First-principles data

Task: estimate the r²SCAN on r²SCAN+rVV10 geometries result for a C atom (bonded to 3 H and C) of intact adsorbed acetic acid on bare amorphous InGaZnO4 (coverage 0.86 per nm²) (remark: one small patch, and a learned potential made the glass; at best metastable, as a reacted form is lower).
Answer: Bader charge on C in the ground state -0.04 e, Q_Bader of C (final state, incl. core-hole charge) -1.13 e and number of electrons gained by the adsorbate on core-hole formation from Bader analysis, which overestimates the charge transfer 0.11

Task: estimate the HSE result for C on the Si site in α-quartz O₂Si (charge +1, spin 1/2, about C1 symmetry, nucleus: O with 2 Si at 1.60 to 1.62 Å, 2.58 Å from the atom with the most spin).
Answer: ¹⁷O isotropic hyperfine coupling constant -2.36 MHz, anisotropic ¹⁷O hyperfine coupling constant b (A∥ = a + 2b) -9.31 MHz, C_Q(¹⁷O) -5.31 MHz, nuclear quadrupole coupling asymmetry η 0.44, Voronoi spin population of the atom 0.048 electrons and s-orbital spin population in the atom's PAW sphere 0.001 electrons

Task: estimate the r²SCAN+rVV10//rev-vdW-DF2 result for Ta(NH₃)F₄* dissociation into TaF₄* + NH₃* on the nitrogen-terminated (10-11) surface of ε-TaN (remark: the same calculation in rev-vdW-DF2 missed its lab check; the barrier may be too low, as DFT didn't follow the whole path).
Answer: activation energy from the adsorbed reactant 0.72 eV

Task: estimate the CCSD(T)//ωB97X-D3(BJ) result for the gas-phase dissociative electron attachment e⁻ + SiH(OEt)2 → Si(OEt)2 + H⁻ (remark: not checked against measurements).
Answer: E_th (thermochemical, 0 K) 0.96 eV

Q: What does GGA-PBEsol give for polar orthorhombic (Pca21) ZrO2 with La on 6.25% of the cation sites and compensating vacancies on 1.56% of the O sites, with the dopants filling adjacent cation planes in turn, normal to the polar phase's b axis (stress-free, Zr30La2O63 cell, uniform polarization reversal through the tetragonal structure) (remark: the same calculation in r2SCAN+rVV10 missed its lab check; real films switch at far lower fields)?
A: The theoretical intrinsic coercivity from the steepest slope of the polarization-reversal path, forward is 15.0 MV/cm and the ideal coercive field from the steepest point of the switching energy profile, backward is 10.4 MV/cm.

Task: estimate the LAK on r²SCAN geometries result for an O atom (bonded to 2 In and 1 Zn at 1.94 to 2.18 Å) in amorphous InGaZnO_x (In/Ga/Zn molar ratio 3/1/2) (defect-free, quenched sample 4) (remark: such values missed their lab check; a learned potential made the glass).
Answer: electric quadrupole coupling constant C_Q of the O-17 nucleus 2.12 MHz

Q: What does LAK on r²SCAN geometries give for In₂O₃ (cubic, Ia-3) with 6.25% Sn occupancy of the In sublattice (1.9×10²¹ cm⁻³) (periodic array of neutral dopants, site beside 6 O, at the undoped r2SCAN lattice, site symmetry -3, no spin-orbit coupling) (remark: not checked against measurements; another form is close in energy, and other methods may prefer it)?
A: The penetration of the Fermi level into the conduction band is 1.662 eV.

Q: What does r²SCAN+rVV10 give for a slab model of the orthorhombic Pca21 Hf₀.₅Zr₀.₅O₂ (110) surface (free-standing, 8 cation layers) (polar axis c, Hf and Zr in alternate planes, with 3 × (O replaced by 2 F) on each face per 37 Å² cell) (remark: not checked against measurements; it may have no barrier to the lower form; only metastable)?
A: The E_surf (mean of both faces, relative to the crystal and free HF and H2O at 0 K) is -0.94 J m-2, the E_rel w.r.t. bulk monoclinic P21/c, HF(g) and H₂O(g) at 0 K is -230.3 meV per cation, the ΔE per O → 2 F exchange vs. the bare slab (HF in, H₂O out, negative if favorable) is -2.222 eV, the excess energy over the most stable geometry identified for the same slab is 11 meV per cation, the absolute value of the vacuum-level discontinuity across the film is 0.00 eV and the ΔIP vs. bare film (bulk VBM reference, mean of both surfaces) is 3.67 eV.

Q: What does HSE give for polar orthorhombic (Pca21) Hf₀.₅Zr₀.₅O₂ with Y on 12.5% of the cation sites and compensating vacancies on 3.12% of the O sites (stress-free, one quasi-random Hf14Zr14Y4O62 cell) (remark: not checked against measurements)?
A: The tr(ε_∞)/3 is 4.40.

Q: What does PBEsol on r²SCAN+rVV10 geometries give for a (001)-oriented ferroelectric KNbO₃ film (P4mm) sandwiched between short-circuited TiC(001) electrodes (16 cation planes thick, ending in NbO2 below and KO above, rock-salt TiC strained to fit the film, abrupt single-domain model, polarized away from the top interface) (remark: not checked against measurements; the electrode is strained by up to 8.1%; sensitive to the k-mesh; carriers spilled into the film in r2SCAN+rVV10, so barriers and fields reflect a pinned band edge, not the interface)?
A: The out-of-plane electric field E_z inside the film (negative if antiparallel to P) is -1.8 MV/cm.

Task: estimate the transition-state theory on r²SCAN+rVV10 (no better than guessing on published processes) result for the initial uptake of tetrakis(dimethylamido)hafnium with no inhibitor on Si0.5Ge0.5(100)-(2×1), with one H on each dimer atom versus amorphous HfO2 with 6.7 OH per nm² (precursor at 10 Pa) (remark: this method missed its lab check on sticking probabilities; first steps on ideal surfaces, not a film's selectivity; one patch of a glass that a learned potential made; this approach missed its lab check on selectivity; uptake on H-terminated SiGe may be too low).
Answer: log10 of the uptake rate on H-terminated SiGe over that on HfO2 (150 °C) -2.8, log10 of the uptake rate on H-terminated SiGe over that on HfO2 (250 °C) -3.5 and log10 of the uptake rate on H-terminated SiGe over that on HfO2 (350 °C) -4.0

Task: estimate the optB88-vdW//rev-vdW-DF2 result for WI₃ on W(110) (remark: the same calculation in rev-vdW-DF2 missed its lab check on binding energies; a bond is so stretched that an adsorbate may be little more than its pieces; some starts fell apart, so it may be short-lived).
Answer: Gibbs adsorption energy within the harmonic approximation at 200 °C and 10 Pa -5.69 eV, Gibbs adsorption energy within the harmonic approximation at 300 °C and 10 Pa -5.39 eV and Gibbs adsorption energy within the harmonic approximation at 400 °C and 10 Pa -5.10 eV

Q: What does DD-r²SCAN give for Ru on the Al site in AlN (in its lowest form at each charge) (remark: not checked against measurements)?
A: The P_min (q = 0), lowest principal value of the elastic dipole tensor P_ij (P > 0 for expansion) is 0.7 eV, the median of the three elastic dipole tensor eigenvalues for the defect with charge 0 (positive when the crystal tends to expand) is 7.0 eV and the P_1 in the 0 charge state (elastic dipole principal values ordered P_1 ≥ P_2 ≥ P_3, positive for dilatation of the crystal) is 12.7 eV.

Q: What does LDA on r²SCAN geometries give for slip by 1/2[1-10] on (111) in Ge (space group Fd-3m) (in the shuffle set, under 3% compressive strain along the plane's normal, counting the work against that constant stress) (remark: not checked against measurements)?
A: The unstable stacking fault energy γ_usf with in-plane relaxation also allowed is 1149 mJ/m².

Task: estimate the LDA result for Pca2₁ Hf₀.₅Zr₀.₅O₂ with La on 3.12% and Ta on 3.12% of the cation sites (stress-free, one quasi-random Hf15Zr15LaTaO64 cell, uniform polarization reversal through the tetragonal structure) (remark: not checked against measurements).
Answer: activation barrier for ferroelectric switching 50.2 meV per formula unit, ΔE between final and initial polarization states, E_final − E_initial, with dopants kept on their original sites -3.3 meV per formula unit and spontaneous polarization P_s (half the switched charge along c) 55.7 μC cm⁻²

Q: What does r²SCAN+rVV10//rev-vdW-DF2 give for the reaction Mo(CH2CHCH2)Cp(CO)2* → Mo(cyclo[CCHCHCHCH])(CH2CHCH2)(CO)2* + H* on Mo(110) precovered with 1.7 (Cp) per nm² (1.75 nm² cell) (remark: the same calculation in rev-vdW-DF2 missed its lab check on clean surfaces' barriers; an adsorbed state may be short-lived)?
A: The activation energy from the adsorbed reactant is 1.24 eV.

Q: What does PBE0-D3(BJ) give for the gas-phase reaction Zr(NHMe)(NMe2)3 → ZrH(NMe2)3 + HN=CH2?
A: The magnitude of the imaginary frequency at the transition state is 147 cm⁻¹, the R_TS(C-H) for bond breaking is 2.428 Å, the R_TS(Zr-N) for bond breaking is 2.532 Å and the d(Zr-H) of the forming bond in the transition state is 1.927 Å.

Q: What does HISS give for Ti on Hf's site in monoclinic HfO2 (space group P21/c) (net spin 1 μB at charge -1 and 2 μB at charge -2) (remark: such values missed their lab check)?
A: The vertical excitation energy from the defect level to the CBM, initial charge state -2 is 1.74 eV.

Task: estimate the HSE result for a Si dangling bond (backed by three O) near the interface of SiO2 on Si(001) under 1.5% biaxial tension (3.6 Å into the amorphous SiO2 from interface 2) (remark: one site in one model; one charge is only metastable; this method missed its lab check).
Answer: ΔQ between the relaxed geometries of charge states +1 and 0 3.3 amu^½ Å

Q: What does r²SCAN give for O vacancy near the amorphous HfO₂/amorphous InGa₃Zn₂O₈ interface (0.7 Å into the amorphous InGa3Zn2O8 from interface 1, total charge 0, reaction: the O vacancy + H2 → 2 H on its cations) (remark: one path at one site in one model; an end point may not be fully relaxed; more than one step, with one saddle converged; the products have a lower arrangement; only H's modes are counted; not checked against measurements)?
A: The zero-point energy correction to the forward activation energy, with hydrogen is -0.083 eV, the ZPE(TS) − ZPE(initial state), D isotope is -0.059 eV, the change in reverse barrier height due to zero-point energy, H case is -0.112 eV, the ΔZPE of the reverse barrier with deuterium is -0.079 eV, the ZPE correction to ΔE_rxn with ordinary hydrogen (protium) is 0.029 eV and the ZPE correction to ΔE_rxn with D in place of H is 0.020 eV.

Task: estimate the r²SCAN result for Si on Al's site at the top of the slip by 1/6[11-2] on (111) in Al (space group Fm-3m).
Answer: nearest-neighbor distance of Si on the site nearest the fault plane 2.768 Å, shortest interatomic distance to Si at a site far from the fault 2.803 Å and V_rel (far from the fault) -2.4 Å³

Q: What does optB88-vdW//rev-vdW-DF2 give for Sc(CH₃CH(CH₂)CH₃)I2 on the mixed Al/Sc termination of Al₃Sc(111) (remark: the same calculation in rev-vdW-DF2 missed its lab check)?
A: The formation energy relative to Sc(s), CH₄(g), HI(g) and H₂(g) is -3.50 eV.

Task: estimate the PBEsol ΔSCF on HSE06 geometries result for the mean line of the regular Si atoms inside the amorphous SiO2 on the channel's upper face in a stack of HfO₂/SiO₂ on s-Si₀.₅Ge₀.₅(001) (pseudomorphic to Si) (remark: one small model of the interface; the alloy is an ordered stand-in; the frozen core made Si's shifts 12% too large in test molecules; includes this model's interface dipole).
Answer: core-level shift (CLS) of Si 2p from its mean binding energy at interior sites of the Si₀.₅Ge₀.₅ 3.40 eV

Q: What does HSE06 on r²SCAN geometries give for a Zn atom (neighbours O at 1.85, 1.94, 1.96 and 2.06 Å; nearest metal Zn at 2.75 Å; 4.87 Å from the defect) at an O vacancy holding one H (charge 0; as H on metal; the missing O was bonded to 2 Ga and 1 Zn; nearest metals Zn at 1.6 Å, Ga at 1.8 Å, Zn at 3.0 Å, Ga at 3.0 Å and Zn at 3.4 Å) in amorphous Ga-Zn-O with Ga:Zn = 1:2 (remark: a learned potential made the glass; this form is never the stable one in HSE06)?
A: The s-orbital spin population in the atom's PAW sphere is -0.001 electrons, the p-orbital spin population in the atom's PAW sphere is -0.001 electrons and the spin-up minus spin-down d occupation in the atom's PAW sphere is 0.002 electrons.

Q: What does scalar-relativistic r²SCAN give for a free pair of neutral hafnium and lead atoms (lowest electronic state found, the interaction energy over the bare nuclei's repulsion) (remark: not checked against measurements)?
A: The screening function at r = 1 Å is 0.00396 and the screening function at r = 1.1 Å is 0.00279.

Q: What does r²SCAN give for the complex formed by C at an interstitial site and substitutional N in Si (charge -1, C1 symmetry, local vibrational mode: the 4th highest of 5)?
A: The KE(defect C)/KE(mode) is 0.78, the fractional contribution to the mode kinetic energy from a Si neighbour 1.96 Å away from the C of the defect is 0.07, the fractional contribution to the mode kinetic energy from a Si neighbour 2.00 Å away from the C of the defect is 0.06, the fractional contribution to the mode kinetic energy from a Si neighbour 1.75 Å away from the N of the defect is 0.06 and the angle of the mode eigenvector to a ⟨111⟩ axis at the defect's carbon atom is 16 degrees.

Q: What does ωB97M-V//ωB97X-D3(BJ) give for the reactant complex for gas-phase abstraction from WOCl₄ by SiH₃ to give WOCl₃ and SiH₃Cl (doublet) (remark: not checked against measurements; strong spin-orbit coupling is left out)?
A: The H − H(separated reactants) at 298 K is -12.4 kJ mol⁻¹.

Task: estimate the r²SCAN+SOC + Boltzmann transport with a constant mean free path result for B₂LaRh₃ (space group P6/mmm) (r2SCAN structure) (remark: the same calculation in r2SCAN missed its lab check; so anisotropic that a polycrystal's value can lie far from the mean).
Answer: 1/(e·abs(mean R_H)) at 295 K 1.68 ×10²² cm⁻³ and Hall mobility per nanometre of carrier mean free path (T = 295 K) 3.43 cm² V⁻¹ s⁻¹

Task: estimate the ωB97X-D3(BJ) result for gaseous GeF3 (name: trifluorogermyl radical).
Answer: vibrational zero-point energy 0.177 eV

Task: estimate the ωB97X-D3(BJ) result for gaseous Zr(NEtMe) (name: (ethylmethylamido)zirconium) (remark: a ground state's spin is unsure).
Answer: Hirshfeld partial charge on zirconium 0.09 e, Hirshfeld partial charge on the ethylmethylamino group -0.08 e, unpaired spin population on zirconium from Hirshfeld analysis 0.99 and integrated Hirshfeld spin density on the ethylmethylamido ligand 0.01

Q: What does r²SCAN-D4//ωB97X-D3(BJ) give for dissociative electron ionisation of an isolated AsI₃ molecule giving neutral AsI₂, I⁺ and 2 outgoing electrons (remark: not checked against measurements)?
A: The E_th (thermochemical, 0 K) is 12.23 eV.

Q: What does ωB97X-D3(BJ) give for gaseous GeCl2Br⁺ (singlet, cation of: bromodichlorogermyl radical)?
A: The Hirshfeld partial charge on germanium is 0.63 e, the Hirshfeld charge q(Cl) per atom is 0.09 e and the Hirshfeld partial charge on bromine is 0.18 e.